Na3Ir3Se5S [Cm] by LDA -> calculated energy gap 0.60 eV
Ba2Te2SeS [P1], +2.4% biaxial strain in the (001) plane by evGW0@r2SCAN -> calculated energy gap 2.19 eV